Computed values

compound & symmetry & method & remark & energy of mixing from YGe2 and YPb2 in the Cmcm structure [meV/atom] \\
\hline
Y4PbGe7 & Cm & optB88-vdW & doubtful: it includes the strain energy of another functional's geometry & 66.47 \\